Formula  Case  Method  Remark  Result
V_O in a-In-Ga-Zn-O (In:Ga:Zn = 1:4:1)  174-atom cell, configuration 7, Fermi energy at the conduction band edge, ½O2 reference  HSE  a learned potential made the glass; not checked against measurements  ΔEf(min) + ΔEm(long-range) for charge state +2 4.61 eV
H_i in a-In-Zn-O (In:Zn = 5:1)  174-atom cell, configuration 4, Fermi energy at the conduction band edge, ½H2 reference  DD-PBE0  a learned potential made the glass; the activation energy is too high, to judge by measurements  ΔEf(min) + ΔEm(long-range) for charge state +1 0.06 eV
H at an interstitial site in amorphous In-Ga-Zn oxide (In:Ga:Zn = 3:2:1 at. ratio)  174-atom cell, configuration 2, Fermi energy at the conduction band edge, ½H2 reference  DD-PBE0  a learned potential made the glass; the activation energy is too high, to judge by measurements  ΔEf(min) + ΔEm(long-range) for charge state +1 0.30 eV
an O vacancy in amorphous In-Ga-Zn oxide (In:Ga:Zn = 3:1:1)  168-atom sample no. 2, Fermi level at the conduction band minimum, against ½O2  r²SCAN  a learned potential made the glass; not checked against measurements  ΔEf(min) + ΔEm(long-range) for charge state +2 2.54 eV
an O vacancy in amorphous In-Ga-Zn oxide (In:Ga:Zn = 3:1:2)  168-atom sample no. 2, Fermi level at the conduction band minimum, against ½O2  HSE  a learned potential made the glass; not checked against measurements  ΔEf(min) + ΔEm(long-range) for charge state +2 2.88 eV
V_O in a-In-Ga-Zn-O (In:Ga:Zn = 2:1:3)  162-atom cell, configuration 5, Fermi energy at the conduction band edge, ½O2 reference  r²SCAN  a learned potential made the glass; not checked against measurements  ΔEf(min) + ΔEm(long-range) for charge state +2 2.95 eV
an O vacancy in amorphous InGaZnO4 of low density (5.24 g/cm³)  168-atom sample no. 2, Fermi level at the conduction band minimum, against ½O2  r²SCAN  a learned potential made the glass; not checked against measurements  ΔEf(min) + ΔEm(long-range) for charge state +2 3.53 eV
V_O in a-In-Ga-Zn-O (In:Ga:Zn = 5:1:3)  168-atom cell, configuration 4, Fermi energy at the conduction band edge, ½O2 reference  r²SCAN  a learned potential made the glass; not checked against measurements; corrected for the glass's own relaxation  ΔEf(min) + ΔEm(long-range) for charge state +2 3.07 eV
H at an interstitial site in amorphous In-Ga-Zn oxide (In:Ga:Zn = 2:3:1 at. ratio)  174-atom cell, configuration 3, Fermi energy at the conduction band edge, ½H2 reference  r²SCAN  a learned potential made the glass; the activation energy is too high, to judge by measurements  ΔEf(min) + ΔEm(long-range) for charge state +1 0.29 eV
H at an interstitial site in amorphous In-Ga-Zn oxide (In:Ga:Zn = 1:1:4 at. ratio)  156-atom cell, configuration 2, Fermi energy at the conduction band edge, ½H2 reference  HISS  a learned potential made the glass; the activation energy is too high, to judge by measurements  ΔEf(min) + ΔEm(long-range) for charge state +1 0.47 eV
oxygen vacancy in amorphous mixed In–Zn oxide, metal ratio In:Zn = 1:5  150-atom cell, configuration 3, Fermi energy at the conduction band edge, ½O2 reference  r²SCAN  a learned potential made the glass; not checked against measurements; corrected for the glass's own relaxation; a lower path may be missing  ΔEf(min) + ΔEm(long-range) for charge state +2 2.91 eV
an O vacancy in amorphous In-Ga-Zn oxide (In:Ga:Zn = 4:1:1)  174-atom sample no. 7, Fermi level at the conduction band minimum, against ½O2  r²SCAN  a learned potential made the glass; not checked against measurements  ΔEf(min) + ΔEm(long-range) for charge state +2 2.86 eV